DFT results

La2MgO4 in Cmce, holes | r2SCAN + SOC | absolute Seebeck coefficient S(T = 600 K) at doping level N = 1e+18 cm⁻³ 822 uV/K | absolute Seebeck coefficient S(T = 600 K) at doping level N = 1e+19 cm⁻³ 623 uV/K | absolute Seebeck coefficient S(T = 600 K) at doping level N = 1e+20 cm⁻³ 427 uV/K | absolute Seebeck coefficient S(T = 600 K) at doping level N = 1e+21 cm⁻³ 240 uV/K
MoP4 in C2/c, holes | HSE06 + SOC | absolute Seebeck coefficient S(T = 600 K) at doping level N = 1e+18 cm⁻³ -27 uV/K | absolute Seebeck coefficient S(T = 600 K) at doping level N = 1e+19 cm⁻³ 10 uV/K | absolute Seebeck coefficient S(T = 600 K) at doping level N = 1e+20 cm⁻³ 122 uV/K | absolute Seebeck coefficient S(T = 600 K) at doping level N = 1e+21 cm⁻³ 45 uV/K
ZnCa2SbN in P4/mmm, p-type carriers | r2SCAN + SOC (remark: The undoped crystal's own electrons and holes change the coefficient by 10 μV/K or more up to 10²¹ per cm³ at 300 K, up to 10²¹ at 600 K and up to 10²¹ at 900 K, and the second set's often at heavier doping and lower temperature too. Those values hang on the overlap, and on giving electrons and holes the same relaxation time. r2SCAN can close a real gap. HSE06 gives these bands no gap) | absolute Seebeck coefficient S(T = 600 K) at doping level N = 1e+18 cm⁻³ 24 uV/K | absolute Seebeck coefficient S(T = 600 K) at doping level N = 1e+19 cm⁻³ 24 uV/K | absolute Seebeck coefficient S(T = 600 K) at doping level N = 1e+20 cm⁻³ 26 uV/K | absolute Seebeck coefficient S(T = 600 K) at doping level N = 1e+21 cm⁻³ 24 uV/K
barium perchlorate in Fddd, conduction electrons | r2SCAN + SOC | absolute Seebeck coefficient S(T = 600 K) at doping level N = 1e+18 cm⁻³ -639 uV/K | absolute Seebeck coefficient S(T = 600 K) at doping level N = 1e+19 cm⁻³ -443 uV/K | absolute Seebeck coefficient S(T = 600 K) at doping level N = 1e+20 cm⁻³ -270 uV/K | absolute Seebeck coefficient S(T = 600 K) at doping level N = 1e+21 cm⁻³ -153 uV/K